Simulation summary

We ran r2SCAN+rVV10 on a random solid solution of CdZnTe (Cd content 48.6%) [F-43m] and found that its average Cd–Te nearest-neighbor distance is 2.81 Å and its average Zn–Te nearest-neighbor distance is 2.65 Å.